First-principles data

| formula | theory | Al–N distance in the transition state, breaking bond [Å] | TS imaginary mode frequency with a frozen slab (absolute value) [1/cm] | q_ads(TS), net Bader charge [e] | ZPE difference between transition state and initial state [eV] |
|---|---|---|---|---|---|
| reaction Al(N(CH3)2)(MeCp)* → Al(MeCp)* + N(CH3)2* on Al/Sc-terminated Al3Sc(111) | rev-vdW-DF2 | 3.10 | 79 | -0.58 | -0.04 |